Computed values

Q: What does HSE06 on r2SCAN geometries give for B-site-doped BP (F-43m) with 6.7×10²⁰ Be atoms per cm³ (1.56% of that sublattice) (periodic dopants in the neutral charge state, lattice vectors of the r2SCAN-relaxed undoped host, spin-orbit effects omitted) (remark: this method missed its lab check)?
A: The computed band gap change of the undoped host at the same hole concentration in a jellium background is -0.015 eV, the optical mass m_opt with the acceptors replaced by host atoms and jellium at the same hole count is 0.394 m_e and the unscreened plasma energy of the pristine host with as many holes and a uniform compensating background charge is 1.53 eV.

Q: What does r2SCAN give for cubic SrTiO3 (Pm-3m) containing 1.0×10²¹ cm⁻³ substitutional La on Sr sites (6.25% site fraction) (periodic dopants in the neutral charge state, lattice vectors of the r2SCAN-relaxed undoped host, spin-orbit effects omitted) (remark: the same calculation in HSE06 missed its lab check; forms that distort the whole host were lower)?
A: The computed carrier-induced bandgap shift at matched electron density (undoped host, uniform neutralising background) is 0.088 eV, the m*e,opt of the undoped host at matched carrier density with jellium compensation is 0.740 m_e and the bare plasma frequency ωp of the dopant-free host with equally many electrons in jellium is 1.40 eV.

Task: estimate the HSE06 on r2SCAN geometries result for Si-site-doped SiGe (F-43m) with 7.3×10²⁰ Zn atoms per cm³ (3.12% of that sublattice) (chemically ordered alloy, periodic neutral impurities, r2SCAN lattice of the undoped host, spin-orbit coupling neglected) (remark: this method missed its lab check).
Answer: computed band gap change of the undoped host at the same hole concentration in a jellium background -0.012 eV, optical mass m_opt with the acceptors replaced by host atoms and jellium at the same hole count 0.345 m_e and unscreened plasma energy of the pristine host with as many holes and a uniform compensating background charge 2.42 eV

Task: estimate the TASK on r2SCAN geometries result for ZnTe (space group F-43m) doped with Sb to 1.1×10²¹ cm⁻³ (6.25% substitution of Te) (neutral dopant repeated periodically, cell clamped at the dopant-free r2SCAN+rVV10 lattice, SO coupling ignored) (remark: the same calculation in HSE06 missed its lab check).
Answer: computed band gap change of the undoped host at the same hole concentration in a jellium background 0.024 eV, increase in the optical gap ΔEg,opt (undoped host, equal hole density in jellium) 0.474 eV, optical mass m_opt with the acceptors replaced by host atoms and jellium at the same hole count 0.542 m_e and unscreened plasma energy of the pristine host with as many holes and a uniform compensating background charge 1.68 eV

Q: What does r2SCAN give for Al-site-doped AlSb (F-43m) with 2.7×10²⁰ Be atoms per cm³ (1.56% of that sublattice) (neutral dopant repeated periodically, cell clamped at the dopant-free r2SCAN+rVV10 lattice, SO coupling ignored) (remark: the same calculation in HSE06 missed its lab check)?
A: The computed band gap change of the undoped host at the same hole concentration in a jellium background is 0.009 eV, the optical mass m_opt with the acceptors replaced by host atoms and jellium at the same hole count is 0.401 m_e and the unscreened plasma energy of the pristine host with as many holes and a uniform compensating background charge is 0.959 eV.

Task: estimate the TASK on r2SCAN geometries result for Te-site-doped CdTe (F-43m) with 9.0×10²⁰ I atoms per cm³ (6.25% of that sublattice) (neutral dopant repeated periodically, cell clamped at the dopant-free r2SCAN+rVV10 lattice, SO coupling ignored) (remark: the same calculation in HSE06 missed its lab check).
Answer: computed carrier-induced bandgap shift at matched electron density (undoped host, uniform neutralising background) -0.057 eV

Task: estimate the HSE06 on r2SCAN geometries result for CdS:In (wurtzite, P63mc) with In_Cd on 6.25% of the Cd sublattice, 1.2×10²¹ cm⁻³ (neutral dopant repeated periodically, cell clamped at the dopant-free r2SCAN+rVV10 lattice, SO coupling ignored) (remark: this method missed its lab check).
Answer: computed carrier-induced bandgap shift at matched electron density (undoped host, uniform neutralising background) -0.145 eV, upward shift of the absorption onset energy (pristine host, same electron density, uniform neutralising background) 1.536 eV, m*e,opt of the undoped host at matched carrier density with jellium compensation 0.469 m_e and bare plasma frequency ωp of the dopant-free host with equally many electrons in jellium 1.92 eV

Task: estimate the r2SCAN result for GaAlAs2 (P-4m2) with Mg on 6.25% of the Al sites (6.8×10²⁰ cm⁻³) (ordered alloy, periodic array of neutral dopants, at the undoped r2SCAN lattice, no spin-orbit coupling) (remark: the same calculation in HSE06 missed its lab check).
Answer: computed band gap change of the undoped host at the same hole concentration in a jellium background 0.013 eV, increase in the optical gap ΔEg,opt (undoped host, equal hole density in jellium) 0.275 eV, optical mass m_opt with the acceptors replaced by host atoms and jellium at the same hole count 0.486 m_e and unscreened plasma energy of the pristine host with as many holes and a uniform compensating background charge 1.39 eV